DFT results

Formula; Space group; Case; Method; Shortest sulfur-silicon distance [angstrom]; Shortest sulfur-zirconium distance [angstrom]
ZrSi₂; Cmcm; Sᵢ defect, secondary low-energy S kick-out site at Si, neighbours 3 Si + 4 Zr, off-site Si relaxation, 0.42 Å from the nearest ideal Si site; DFT (r2SCAN); 2.39; 2.65